| formula | symmetry | functional | remark | result |
|---|---|---|---|---|
| Ru3Pt | Pm-3m | HSE06 | without LO-TO splitting | highest-frequency Γ mode without LO–TO splitting 193 cm⁻¹ |
| Ta3VMo2 | P4/mmm | SCAN | - | formation energy -0.13 eV per atom |
| NaAsH2 | Cm | PBE0 | - | calculated minimum direct band gap 2.961 eV |
| RuNiCu | P4mm | r2SCAN | without LO-TO splitting | highest-frequency Γ mode without LO–TO splitting 272 cm⁻¹ |